DFT results

[DFT (r2SCAN)] BaY2MgO5 (Immm, #71): gravimetric heat capacity at constant volume (298 K) = 0.438 J/g·K
[DFT (r2SCAN)] scheelite-type silver pertechnetate (I4_1/a, #88): gravimetric heat capacity at constant volume (298 K) = 0.427 J/g·K